Calculated properties

At the SevenNet-0 (machine-learned potential) level, NiRh₅ (Cmmm) (fixed Rh₅Pt cell) shows a compression modulus of 202 GPa.
At the hybrid DFT (HSE06) level, PbBeMgSiAs₄ (C2) shows an E_f of -0.22 eV/atom.